Simulation summary

When a P substitutional on Si neighboring a Ge substitutional on Si in beta-trisilicon tetranitride (charge +1, atom: N with 1 P at 1.64 Å, 1 Si at 1.77 Å and 1 Ge at 1.88 Å, 1.6 Å from the defect) is calculated with r2SCAN ΔSCF (remark: such values missed their lab check), the N 1s XPS chemical shift vs. the equivalent site in the defect-free crystal is 1.32 eV, the N 1s BE shift referenced to the mean over N sites in the pristine host is 1.42 eV, the N 1s initial-state CLS vs. the equivalent site in defect-free bulk is 1.50 eV and the ΔEB(N 1s) due to final-state effects (vs. the same site in the pristine host) is -0.18 eV.

We ran RPBE on rescaled r2SCAN geometries on C trapped at a vacancy of Ti in TiSi (Pnma) (C next to 2 Si and 3 Ti, including the vacancy's formation, C taken from diamond, removed Ti referred to the pure element) (remark: not checked against measurements) and found that its solution energy without ZPE correction is 4.24 eV.

We ran r2SCAN+rVV10 on AlN(0001) with every outermost Al singly capped (NH2:NH3 = 3:1), following NH2 → F ligand exchange at 1.0 nm⁻² (1.00 nm² surface cell) (remark: from a provisional projection; the polar slab has an unscreened field) and found that its avg. ICOHP (Al–N back bonds, intact), before modification, surface Al binding 1 added F is -5.55 eV and its average Al-N back-bond ICOHP after surface modification (unbroken bonds, surface Al with 1 added F) is -5.77 eV.

When a free-standing (-101) film of 8 cation layers cut from monoclinic (P21/c) Hf0.5Zr0.5O2 (Hf and Zr in alternate planes, with 5 H2O taken up on each face per 35 Å² cell) is calculated with LDA on r2SCAN+rVV10 geometries (remark: the same calculation in r2SCAN+rVV10 missed its lab check), the γ_surf (mean of both faces, relative to the crystal and free H2O at 0 K) is -1.55 J/m2 and the reaction energy per H2O taken up by the bare film (negative if exothermic) is -1.369 eV.